Computed values

According to HSE06, cubic dibarium silicide (Ba2Si) (Fm-3m) has a theoretical electronic band gap of 0.39 eV.
According to G0W0 with spin-orbit coupling, tetragonal Ga2 Ra1 Te4 (I422) has a theoretical electronic band gap of 1.35 eV.
When In1 Na1 S2 (R-3m) is measured, the band gap is 2.3 eV. At the G0W0 with spin-orbit coupling level, tetragonal In1 Na1 S2 (I-42d) shows a theoretical electronic band gap of 3.65 eV.
According to r²SCAN+rVV10, monoclinic F2 O3 Si2 (Cc) has a theoretical electronic band gap of 6.80 eV.
At the r2SCAN level, hexagonal Ir2 La3 Ru1 Sn3 (P-62m) shows a theoretical electronic band gap of 0.00 eV.
At the DD-r²SCANH with spin-orbit coupling level, RaC4O4 (I41/a) shows a theoretical electronic band gap of 5.58 eV.
At the HSE06 level, hexagonal Cu1 S7 Sc3 Si1 (P63) shows a theoretical electronic band gap of 2.56 eV.
According to HSE06, hexagonal potassium octafluorotantalate (K3TaF8) (P63mc) has a theoretical electronic band gap of 6.14 eV.
In experiments on Li1 Sn1 (P2/m), the band gap is 0 eV (metallic, no gap). At the r²SCAN+rVV10 level, tetragonal Li1 Sn1 (P4/mmm) shows a theoretical electronic band gap of 0.00 eV.
According to r2SCAN, Mg2PbP2 (Pnma) has a theoretical electronic band gap of 0.99 eV.
According to HSE06+D3, rhombohedral I1 Po1 Sb1 (R3m) has a theoretical electronic band gap of 0.45 eV.
At the HSE06 level, orthorhombic B4 Be1 Li1 N5 (Cmcm) shows a theoretical electronic band gap of 5.20 eV.
According to HSE06, ThSnO3 (P4/nmm) has a theoretical electronic band gap of 2.69 eV.
According to HSE06, rhombohedral Cd6 Ga7 Nb3 O24 (R-3c) has a theoretical electronic band gap of 3.52 eV.
According to HSE06, orthorhombic I1 Nb1 O2 (Ama2) has a theoretical electronic band gap of 1.47 eV.
According to DD-r²SCANH with spin-orbit coupling, orthorhombic O3 Sr1 Zn2 (Cmc21) has a theoretical electronic band gap of 4.44 eV.